Calculated properties

OH adsorbed on Ir(111) precovered with 5.8 O per nm², 1.03 nm² cell by rev-vdW-DF2 => shortest bond from adsorbate O to surface Ir 1.96 Å, O-H bond length within the adsorbate 0.98 Å